{"compound": "Cu2HgGeTe2SSe", "space_group": "Cm", "method": "TPSS", "remark": "doubtful: it includes the strain energy of another functional's geometry", "enthalpy of mixing ΔH_mix from the Cm end members Cu2HgGeS3Se and Cu2HgGeTe3Se [meV per atom]": 20.61}